Within r²SCAN+rVV10, a free-standing (-111) slab of monoclinic (P21/c) ZrO₂ with 5 cation layers (1×2 in-plane supercell, unpassivated) (remark: not checked against measurements) is found to have a mean nearest-neighbor cation–anion distance in cation layer 1 from the surface (two-face average) of 2.122 Å, a mean nearest-neighbor cation–anion distance in cation layer 2 from the surface (two-face average) of 2.143 Å and a mean nearest-neighbor cation–anion distance in cation layer 3 from the surface (two-face average) of 2.142 Å.
a vacuum-separated HfO₂ (101) slab containing 4 cation planes and constructed from the non-centrosymmetric orthorhombic structure (space group Pca2_1) (polar axis along c, 3 H₂O adsorbed on each surface and 1 H⁺ transferred from the positive to the negative surface per 36 Å² cell) was studied in r²SCAN+rVV10 (remark: not checked against measurements), where its average bond distance in metal layer 1 counting from the positively polarised surface equals 2.090 Å, its average bond distance in metal layer 2 counting from the positively polarised surface equals 2.153 Å, its average bond distance in metal layer 3 counting from the positively polarised surface equals 2.134 Å and its average bond distance in metal layer 4 counting from the positively polarised surface equals 2.131 Å.
a freestanding (101)-oriented tetragonal Hf₀.₅Zr₀.₅O₂ (P42/nmc) thin film with a thickness of 5 cation layers (Miller indices referred to a 3.6 × 3.6 × 5.2 Å cell, alternating Hf and Zr planes, 1 O each replaced by 2 Cl per surface per 45 Å² cell) was studied in r²SCAN+rVV10 (remark: not checked against measurements), where its mean nearest-neighbor cation–anion distance in cation layer 1 from the surface (two-face average) equals 2.171 Å, its mean nearest-neighbor cation–anion distance in cation layer 2 from the surface (two-face average) equals 2.152 Å and its mean nearest-neighbor cation–anion distance in cation layer 3 from the surface (two-face average) equals 2.156 Å.
a free-standing (101) film of 6 cation layers cut from rutile (P42/mnm) TiO2 (at +2% biaxial strain, bare) was studied in r²SCAN+rVV10 (remark: not checked against measurements), where its mean nearest-neighbor cation–anion distance in cation layer 1 from the surface (two-face average) equals 1.870 Å, its mean nearest-neighbor cation–anion distance in cation layer 2 from the surface (two-face average) equals 1.950 Å and its mean nearest-neighbor cation–anion distance in cation layer 3 from the surface (two-face average) equals 1.954 Å.